GaCl3 (C2/m, no. 12) by vdW-DF2 -> lattice constant a 12.062 Å, lattice constant b 7.051 Å, lattice constant c 7.045 Å, cell angle β 124.64 degrees